We ran PET-MAD (a learned potential) on O hopping along Si³⁺-CH2(for O)-Si⁴⁺ at a Si(001)/SiO2 interface, model A (across 2: Si-O-Si 124°) and found that its E_form vs. the atom in crystalline Si is 0.812 eV and its activation energy for migration is 1.69 eV.
We ran PET-MAD (a learned potential) on the hydrogen diffusion step in non-crystalline SiO2 following O–Si⁴⁺–CH2 (structural model E, CH2 substituting for O, around 31: Si–O–Si = 120° and 120°) and found that its E_form vs. the atom in crystalline Si is -0.59 eV and its activation energy for migration is 1.37 eV.
When C hopping along C(for Si²⁺)-O-Si⁴⁺ at a Si(001)/SiO2 interface, model A (across 3: Si-O-Si 126°) is calculated with PET-MAD (a learned potential), the E_form vs. the atom in crystalline Si is 1.58 eV and the net energy change on hopping is 1.10 eV.
When a single Al atom moving along the O–Si⁴⁺–O linkage around site 1 (θ(Si–O–Si) = 123°, 150°) at the model B Si(001)–SiO2 interface is calculated with PET-MAD (a learned potential), the E_form vs. the atom in crystalline Si is 1.03 eV and the net energy change on hopping is -0.674 eV.
When the P jump along Si(0)-Si(2+)-O in model A of the SiO2/Si(001) interface (entry 50, with Si-Si bond length 2.35 Å and Si-O-Si bond angle 148°) is calculated with r2SCAN (CP2K, on a learned potential's structure), the E_form vs. the atom in crystalline Si is 2.41 eV and the activation energy for migration is 1.63 eV.
When the silicon atom jump along Si(0)-Si(II)-O at the interface between Si(110) and SiO2 (model D, entry 25, with Si-Si distance 2.35 Å and Si-O-Si angle 134°) is calculated with r2SCAN (VASP, relaxed), the E_form vs. the atom in crystalline Si is 2.46 eV and the activation energy for migration is 1.33 eV.
When B hopping along Si²⁺-O-Ge(for Si⁴⁺) at a Si(001)/SiO2 interface, model B (across 28: Si-O-Si 158°) at -1.2% strain is calculated with PET-MAD (a learned potential), the E_form vs. the atom in crystalline Si is 2.45 eV and the net energy change on hopping is -1.70 eV.
We ran PET-MAD (a learned potential) on Si hopping along Ge(for Si³⁺)-O-Hf(for Si⁴⁺) at a Si(110)/SiO2 interface, model A (across 18: Si-O-Si 143°) at -0.1% strain and found that its E_form vs. the atom in crystalline Si is 0.776 eV and its net energy change on hopping is -0.864 eV.
We ran HSE06 on the Ge jump along the O-Si⁴⁺-O unit around site 12 (Si-O-Si bond angles of 128° and 127°) in model D of the Si(110)-SiO2 interface and found that its E_form vs. the atom in crystalline Si is 3.88 eV, its net energy change on hopping is 0.951 eV and its activation energy for migration is 2.86 eV.
When one gallium atom moving along the Si⁰–Si⁺¹–O pathway at the model A interface between (110) silicon and SiO2 (entry 60, with a 2.45 Å Si–Si bond and a 150° Si–O–Si angle) is calculated with r2SCAN (VASP, on a learned potential's structure, mesh: 2, spin orbit: False), the E_form vs. the atom in crystalline Si is 2.67 eV and the activation energy for migration is 0.224 eV.
We ran HSE06 on As hopping along Si⁰-Si³⁺-O at a Si(001)/SiO2 interface, model A (entry 5: Si-Si 2.33 Å, Si-O-Si 131°) and found that its E_form vs. the atom in crystalline Si is 1.80 eV, its net energy change on hopping is 2.78 eV and its activation energy for migration is 2.94 eV.
We ran PET-MAD (a learned potential) on O diffusion via the Si³⁺-BH-Sn path, with BH on the O site and Sn on the second Si³⁺ site, at the Si(110)/SiO2 interface (model D, across site 13, ∠Si-O-Si = 137°) and found that its E_form vs. the atom in crystalline Si is -1.93 eV and its net energy change on hopping is 1.01 eV.